## amorphous indium zinc oxide with an atomic In:Zn ratio of 1:2, O atom (bonded to 1 In and 3 Zn; 3.10 Å from the defect) at an O vacancy (charge 0; the missing O was bonded to 1 In and 3 Zn; nearest metals Zn at 1.7 Å, Zn at 1.8 Å, In at 2.2 Å, Zn at 2.7 Å and In at 3.0 Å)
r²SCAN results
remark: such values missed their lab check; a learned potential made the glass; it may ionize in a larger cell; includes a lasting rearrangement of the glass
¹⁷O NMR quadrupolar coupling parameter C_Q: 2.57 MHz
ηQ: 0.52

## wurtzite aluminium nitride (No. 186), Zn_Al, charge 0, spin 1/2, about C3v symmetry, nucleus: Al with 4 N at 1.85 to 1.91 Å, 3.76 Å from the atom with the most spin, mean of 6 alike
HSE results
remark: the isotropic part lacks core polarization
smallest-magnitude principal component of A(²⁷Al): -1.56 MHz
intermediate-magnitude principal value of the ²⁷Al hyperfine tensor: -2.37 MHz
largest-magnitude principal component of A(²⁷Al): -2.44 MHz

## tetragonal Al3Hf (No. 139), free-standing [001] nanowire (d = 0.94 nm), tI8 D0₂₂ lattice, 36 atoms per period along the axis, as Al27Hf9
r²SCAN results
fractional coordination loss 1 − ⟨Z⟩/Z_bulk of the ideal cut (neighbors within 3.33 Å): 30 %
undercoordinated atom fraction (as cut, before relaxation): 78 %

## amorphous In-Ga oxide (In:Ga = 2:1), O atom (bonded to 2 In and 1 Ga; 2.68 Å from the defect) at an O vacancy holding two H (charge 0; as two H on metals; the missing O was bonded to 2 In and 2 Ga; nearest metals Ga at 2.0 Å, Ga at 2.0 Å, In at 2.6 Å, In at 2.6 Å and Ga at 3.5 Å)
r²SCAN results
remark: not checked against measurements; a learned potential made the glass; with the core hole its sign may differ
O 1s BE shift (initial state only) vs. mean O BE of the defect-free film: -0.04 eV
initial-state ΔBE(O 1s) vs. the same atom without the defect: -0.32 eV

## amorphous gallium zinc oxide with an atomic Ga:Zn ratio of 2:1, O atom (bonded to 2 Ga and 1 Zn; 2.85 Å from the defect) at an O vacancy (charge 0; the missing O was bonded to 2 Ga and 1 Zn; nearest metals Ga at 1.4 Å, Ga at 1.6 Å, Zn at 2.4 Å, Ga at 3.1 Å and Ga at 3.3 Å)
r²SCAN results
remark: such values missed their lab check; a learned potential made the glass
¹⁷O NMR quadrupolar coupling parameter C_Q: 5.21 MHz
ηQ: 0.38

## adjacent Nb_Mo–P_S complex in free-standing monolayer 2H-MoS2
r2SCAN+rVV10 results
preferred charge state when the Fermi level lies at the middle of the band gap: -1 e

## B4 zinc(II) oxide, Ru_Zn, charge 0, spin 2, about Cs symmetry, nucleus: Ru with 4 O at 2.08 to 2.21 Å, part of the defect and with the most spin
r2SCAN on HSE06 geometries results
remark: transition-metal guests' couplings missed their lab check; the orbital term is left out, and may be large
¹⁰¹Ru isotropic hyperfine constant: 82.7 MHz
dipolar hyperfine coupling T of ruthenium-101 (A∥ = a_iso + 2T): -8.90 MHz

## gas-phase reaction WH2(CH3)4 + H2 → WH3(CH3)3 + CH4
transition-state theory with Eckart tunneling on CCSD(T)//ωB97X-D3(BJ) results
remark: the same calculation in ωB97M-V missed its lab check on rates; its basis overbinds saddles with such heavy atoms, so the barrier is probably too low
log10 k_HPL at 100 °C (k in cm³/molecule/s): -19.6
log10 k_HPL at 200 °C (k in cm³/molecule/s): -18.2
log10 k_HPL at 300 °C (k in cm³/molecule/s): -17.2
log10 k_HPL at 400 °C (k in cm³/molecule/s): -16.5